Calculations on AlAu5 (space group #123) with PET-OMAD-S (machine-learned potential) yield a formation energy of -0.16 eV/atom. With PBEsol+DMFT, we obtain for ZrRu2Si (space group Fm-3m) (at 3 GPa) a largest lasting moment of a d shell in the paramagnet of 0.000 μB and a largest instantaneous moment of a d shell of 1.433 μB. Calculations on Sc2RuCo (space group Fm-3m) with DFT-PBEsol yield a density of states within about 0.2 eV of the Fermi level of 0.601 states/eV per atom, a mean Fermi velocity of 5.385 10⁵ m/s, a shear modulus (Hill average) of 66.00 GPa, a Young's modulus (Hill average) of 171.9 GPa, an elastic constant C11 of 254.7 GPa and an elastic constant C12 of 89.71 GPa. With MACE-MPA-0 (machine-learned potential), we obtain for SnTaBa2O6 (space group #123) a lowest optical phonon at the zone centre (negative if imaginary) of -57.53 cm⁻¹. Calculations on In2Al2AsSb3 (space group Pmm2) with DFT-PBEsol yield a calculated smallest direct gap of 0.314 eV. Calculations on wurtzite aluminum arsenide (space group #186) with GW (G0W0 from r²SCAN) yield a calculated smallest direct gap of 2.801 eV. Experimentally, AlAs (cubic, F-43m) has a smallest direct gap of 2.95 eV. With DFT (LDA), we obtain for Zn3MgTe4 (space group #215) (-1.5% biaxial strain parallel to (110)) a volume of 28.7 Å³/atom. Calculations on AuPdCa2 (space group #225) (+1% biaxial strain parallel to (110)) with DFT-r2SCAN yield a density of states within about 0.2 eV of the Fermi level of 0.459 states/eV per atom, a mean Fermi velocity of 7.014 10⁵ m/s, an energy relative to the unstrained cell of 1.344 meV/atom and a mean in-plane stress, positive in tension of 0.897 GPa.